{"formula": "calcium ruthenium trioxide (CaRuO₃)", "sg": "Cmcm", "xc": "r²SCAN+SOC", "D(E) averaged from about 0.4 eV below to about 0.4 eV above EF [states/eV per atom]": 0.632}
{"formula": "Y₅ScAsS₅", "sg": "P1", "xc": "HISS", "theoretical E_gap [eV]": 0.00}
{"formula": "scandium gallium aluminum nitride Sc₄GaAlN₂", "sg": "P6̄m2", "case": "(112̄0) face, 4.8 Å film", "xc": "r²SCAN", "mean NN distance [angstrom]": 2.258, "slab thickness between the outermost nuclei [angstrom]": 3.210, "shortest interatomic distance [angstrom]": 2.035}
{"formula": "scandium aluminum titanium oxide ScAlTiO₅", "sg": "Cmc2₁", "case": "oxygen-site chlorine (ClO) (site 1 of 5), 1 in 30", "xc": "PBEsol", "total spin magnetic moment of the cell [μ_B]": 1, "largest atomic spin magnetic moment [μ_B]": 0.240}
{"formula": "Pt₅Ag intermetallic", "sg": "Cmmm", "xc": "PBEsol", "wavenumber of the lowest-lying optical phonon at the Brillouin zone centre (negative if imaginary) [cm⁻¹]": 101.6}
{"formula": "ZnAl₅ intermetallic", "sg": "P2/m", "xc": "M06-SX", "theoretical E_gap [eV]": 0.00}
{"formula": "Ge₇Si₉", "sg": "Cm", "case": "neutral silicon vacancy defect (VSi) (site 1 of 9), 48-atom cell", "xc": "DD-RSH-CAM", "largest atomic spin magnetic moment [μ_B]": 0.162}
{"formula": "TiSnPt2S8", "sg": "P2/m", "xc": "r²SCAN+rVV10", "lattice parameter a [angstrom]": 6.201, "unit-cell parameter b [angstrom]": 3.544, "lattice parameter c [angstrom]": 10.89}
{"formula": "ZrTiGe₂O₈", "sg": "I4̄", "xc": "LDA", "remark": "doubtful: it includes the strain energy of another functional's geometry", "enthalpy of formation [eV/atom]": -2.77}
{"formula": "NaBH3", "sg": "P-1", "xc": "HSE06", "theoretical E_gap [eV]": 5.92}
{"formula": "Ta₄CoAl intermetallic", "sg": "P4/mcc", "case": "neutral tantalum vacancy defect (VTa), 24-atom cell", "xc": "r²SCAN+rVV10", "D(E) averaged from about 0.4 eV below to about 0.4 eV above EF [states/eV per atom]": 0.798}
{"formula": "CrNi₁₄Cu intermetallic", "sg": "P4/mmm", "case": "neutral boron interstitial defect (Bᵢ), 32-atom cell, from the pure elements", "xc": "SevenNet-l3i5 (machine-learned potential)", "defect formation energy [eV]": -0.31}